[transition-state theory on rev-vdW-DF2//r2SCAN+rVV10 (no better than guessing on published processes)] Mo(110) (clean) vs. a-SiO2 (4.1 OH nm⁻²), initial uptake of MoCl5 after the inhibitor butyl(dimethylamino)dimethylsilane (100 Pa; a layer with a one-molecule gap in each cell wherever it stays), precursor at 10 Pa (remark: this method missed its lab check on sticking probabilities; first steps on ideal surfaces, not a film's selectivity; one patch of a glass that a learned potential made; the slab has a lower form; this approach missed its lab check on selectivity; uptake on Mo(110) is rough; uptake on SiO2 is rough): log10 of the uptake rate on Mo(110) over that on SiO2 (250 °C) = 5.9, log10 of the uptake rate on Mo(110) over that on SiO2 (400 °C) = 5.7